{"formula": "gaseous Co(OH)(CO)2", "xc": "PW6B95-D3(BJ)//ωB97X-D3(BJ)", "remark": "the singlet is spin-contaminated, so the true gap may be twice this", "E(singlet) − E(triplet) [kJ/mol]": 34.5}
{"formula": "gaseous Rh(NH2)Cl2", "xc": "PW6B95-D3(BJ)//ωB97X-D3(BJ)", "E(singlet) − E(triplet) [kJ/mol]": 10.9}
{"formula": "gaseous MoCl2F2", "xc": "PW6B95-D3(BJ)//ωB97X-D3(BJ)", "remark": "the singlet is spin-contaminated, so the true gap may be twice this", "E(singlet) − E(triplet) [kJ/mol]": 33.7}
{"formula": "gaseous Ni(acac)I", "case": "acac: acetylacetonate", "xc": "r²SCAN-D4//ωB97X-D3(BJ)", "remark": "the singlet is spin-contaminated, so the true gap may be twice this", "E(singlet) − E(triplet) [kJ/mol]": 33.9}
{"formula": "gaseous MoCpCl3", "xc": "r²SCAN-D4//ωB97X-D3(BJ)", "remark": "the singlet is spin-contaminated, so the true gap may be twice this", "E(singlet) − E(triplet) [kJ/mol]": 34.2}
{"formula": "gaseous Mo(GeH3O)(OH)Cl2", "xc": "r²SCAN-D4//ωB97X-D3(BJ)", "remark": "the singlet is spin-contaminated, so the true gap may be twice this", "E(singlet) − E(triplet) [kJ/mol]": 40.7}